DFT results

According to DD-PBE0 on HSE06 geometries, an As substitutional on N (As_{N}) in AlN (charge +1, spin 1/2, about C3v symmetry, nucleus: Al with 3 N at 1.85 to 1.88 Å and 1 As at 2.27 Å, 2.27 Å from the atom with the most spin, mean of 3 alike) has a quadrupole coupling eQVzz/h of ²⁷Al of 6.93 MHz and a net spin on the atom (in its Voronoi cell) of 0.013 electrons.
According to r²SCAN on HSE06 geometries, Cu at an interstitial site (Cu_{i}) in corundum (Al2O3) (charge +3, spin 1, about S6 symmetry, nucleus: Al with 6 O at 1.80 to 2.11 Å, 2.85 Å from the atom with the most spin, mean of 6 alike) has a quadrupole coupling eQVzz/h of ²⁷Al of -2.87 MHz and a net spin on the atom (in its Voronoi cell) of -0.002 electrons.